Computed values

Compound  System  Method  Remark  Result
HCOOH* → HCO* + OH* on CO-precovered Ir(111) (3.9 CO/nm²)  in-plane cell area 1.03 nm²  r2SCAN+rVV10//rev-vdW-DF2  not checked against measurements  reaction energy with each species adsorbed separately 0.17 eV
a-In–Ga–Zn–O with cation ratio In:Ga:Zn = 3:1:1  In atom (bonded to 5 O; to 6 O without the defect; 2.17 Å from the defect) at an O vacancy (charge +2; the missing O was bonded to 2 In and 2 Zn; nearest metals In at 2.0 Å, In at 2.2 Å, Zn at 2.6 Å, Zn at 2.9 Å and Zn at 3.1 Å)  HSE06 on r2SCAN geometries  such values missed their lab check, which had only other elements; a learned potential made the glass; includes a lasting rearrangement of the glass  QCC C_Q for In-115 114 MHz